{"formula": "a-InGaZnO4 cooled at a rate of 270 × 10¹² K/s", "case": "O atom (bonded to 1 In and 3 Zn; 3.12 Å from the defect) at an O vacancy holding two H (charge +2; as one H on metal and a hydroxyl; the missing O was bonded to 3 Zn; nearest metals Zn at 1.8 Å, Zn at 2.2 Å, Zn at 2.5 Å, Zn at 3.2 Å and In at 3.7 Å)", "xc": "LAK on r2SCAN geometries", "remark": "such values missed their lab check; a learned potential made the glass", "quadrupole coupling C_Q of ¹⁷O [MHz]": 0.31}